| formula | symmetry | system | functional | incompressibility [GPa] |
|---|---|---|---|---|
| CaBe₃O₄ | Ama2 | - | DFT (r2SCAN) | 140 |
| TbFeSi2 | Cmcm | - | DFT-PBE | 123 |
| Os₂HfGe | Fm-3m | non-spin-polarized | DFT (r2SCAN) | 254 |
| LuMg | Fd-3m | - | DFT (r2SCAN) | 43 |
| CaGdTi2O6 | Pmn21 | - | DFT (r2SCAN) | 197 |
| Sr₂PdCu₃ | P6/mmm | - | DFT (r2SCAN) | 56 |
| PbICl | Pnma | - | r²SCAN+rVV10 | 26 |
| CeTh | P4/nmm | non-spin-polarized | DFT (r2SCAN) | 45 |
| Dy₂NiB₆ | P4/mbm | - | DFT-PBE | 183 |
| EuNi₅H₄ | Cmmm | - | DFT (r2SCAN) | 132 |
| TlAuBr3 | C2/m | - | r²SCAN+rVV10 | 21 |
| KTlO₂ | R-3m | - | DFT (r2SCAN) | 85 |